DFT results

The etch step F2(g) → F (on a further Si) + F (on its neighbour Si and a further Si), with the surface's Si-Si parted (the first reaction of F2 near the Si-Si back bond of (*Si)3SiF) on Si(111) terminated with one F per outermost Si atom (1.15 nm² supercell) was studied in transition-state theory on r2SCAN+rVV10 (remark: this method missed its lab check on barriers; a structure isn't fully relaxed; another bond may react more easily), where its log10 of the rate of crossing the barrier in s⁻¹ (from the gas at 1 Torr, per free site, 25 °C) equals 1.3, its log10 of the rate of crossing the barrier in s⁻¹ (from the gas at 1 Torr, per free site, 250 °C) equals 2.1 and its log10 of the rate of crossing the barrier in s⁻¹ (from the gas at 1 Torr, per free site, 600 °C) equals 2.7.
The etch step (*O)3Si(NH2) + HCl(g) → (*O)2SiCl(NH2) + *OH (HCl breaking the Si-O back bond) on α-cristobalite SiO2(101) with 4.9 NH2 per nm² (1.63 nm² cell) was studied in transition-state theory on rev-vdW-DF2//r2SCAN+rVV10 (remark: r2SCAN+rVV10 missed its lab check on barriers; a higher saddle may lie on the way; the surface is metastable, as it has a lower form), where its log10 of the rate of crossing the barrier in s⁻¹ (from the gas at 1 Torr, per free site, 25 °C) equals -17.9, its log10 of the rate of crossing the barrier in s⁻¹ (from the gas at 1 Torr, per free site, 250 °C) equals -9.4 and its log10 of the rate of crossing the barrier in s⁻¹ (from the gas at 1 Torr, per free site, 600 °C) equals -4.8.